DFT results

P on Al's site in wurtzite AlN in P63mc (charge -3, spin 1/2, about C1 symmetry, nucleus: Al with 4 N at 1.86 to 1.92 Å and 1 P at 2.55 Å, 2.55 Å from the atom with the most spin) was studied in r²SCAN on HSE06 geometries (remark: this charge is never the stable one; rough, as it's sensitive to the k-mesh; the isotropic part lacks core polarization), where its isotropic ²⁷Al HFCC equals -6.96 MHz and its ²⁷Al anisotropic hyperfine constant b (A∥ = a + 2b) equals 1.15 MHz.
Within DFT-HSE06, the hydrogen–magnesium complex (H(i)–Mg(Al)) in α-aluminium oxide (charge -1, spin 1/2, about C3 symmetry, nucleus: Al with 6 O at 1.86 to 1.98 Å, 3.66 Å from the atom with the most spin, mean of 3 alike) (remark: this charge is never the stable one; the isotropic part lacks core polarization) is found to have an isotropic ²⁷Al HFCC of 5.21 MHz and a ²⁷Al anisotropic hyperfine constant b (A∥ = a + 2b) of 0.69 MHz.